VNb4O12 (P1), Ti substituting for Nb (site 2 of 4), 1 in 8
functional: MS-B86bl
M_tot per cell: 0.998 μ_B
largest local magnetic moment (spin contribution): 0.959 μ_B

RhBiSe (P213), (001) facet, d_slab = 12.6 Å
functional: HSE
calculated direct gap E_g,dir: 0.656 eV

Hf18Zr6N11F (Cm)
functional: GGA-PBEsol
density of electronic states g(E) within roughly 0.4 eV on either side of the Fermi level: 0.659 states/eV per atom

Ga4Al3As7 (C2), neutral vacancy on the Ga sublattice (VGa) (site 1 of 2), 28-atom host supercell
functional: HSE
calculated largest gap near E_F: 1.503 eV
calculated energy separation between the highest filled and lowest empty states: 0.000 eV